- antiperovskite Co3PdN, transition: Curie: PBE linear response, mean field mean-field Curie temperature by linear response 1103 K
- Sr2CoO3 (#12), transition: Curie: r2SCAN linear response mean-field Curie temperature by linear response 304 K, Curie-Weiss temperature by linear response 172 K, magnon bandwidth by linear response 215 meV, spin-wave stiffness by linear response 42 meV Å²